DFT results

Within AM05, the Ta-W-Co compound TaWCo6 (P-6m2) (remark: doubtful: it includes the strain energy of another functional's geometry) is found to have a formation energy of -0.20 eV/atom. K2MgSiO4 (F-43m) was studied in MACE-MPA-0 (machine-learned potential), where its formation energy equals -2.50 eV/atom. Within DFT-r2SCAN, BaPbZr2O6 (barium lead zirconium oxide) (Fm-3m) is found to have a formation energy of -3.13 eV/atom. Within DFT-PBE, SiGe (I-4m2) is found to have a formation energy of 0.03 eV/atom. Within DFT-r2SCAN, SnGe3 (P-6m2) is found to have a formation energy of 0.06 eV/atom. Within rSCAN, TaNiGeSi (Pm) (remark: doubtful: it includes the strain energy of another functional's geometry) is found to have a formation energy of -0.22 eV/atom. Within DFT-PBE, Sr2RuO2S2 (I4/mmm) (remark: doubtful: it includes the strain energy of another functional's geometry) is found to have a formation energy of -1.63 eV/atom. Ta8Nb2B5 (tantalum niobium boride) (C2/m) was studied in SevenNet-0 (machine-learned potential), where its formation energy equals -0.51 eV/atom. Li2VSe2 (lithium vanadium selenide) (I222) was studied in DFT-PBE (remark: doubtful: it includes the strain energy of another functional's geometry), where its formation energy equals -0.83 eV/atom. Within DFT-PBE, InGaCdO4 (indium gallium cadmium oxide) (R3m) is found to have a formation energy of -1.49 eV/atom. Within DFT (LDA), Ni3Cu3In2 (R-3m) (remark: doubtful: it includes the strain energy of another functional's geometry) is found to have a formation energy of 0.02 eV/atom. the Co-Cu compound CoCu (Pm-3m) was studied in DFT-PBE, where its formation energy equals 0.28 eV/atom. Within DFT-PBEsol, the W-Ta-Cu-Al compound WTaCuAl5 (P4/mmm) (remark: doubtful: it includes the strain energy of another functional's geometry) is found to have a formation energy of -0.15 eV/atom. Within DFT-r2SCAN, Cd2AsI (P-6m2) is found to have a formation energy of -0.27 eV/atom. Ca2ZrVS6 (calcium zirconium vanadium sulfide) (P-3m1) was studied in SevenNet-l3i5 (machine-learned potential), where its formation energy equals -1.34 eV/atom. Ga3PAs2 (Imm2) was studied in PET-OMAD-S (machine-learned potential), where its formation energy equals -0.34 eV/atom.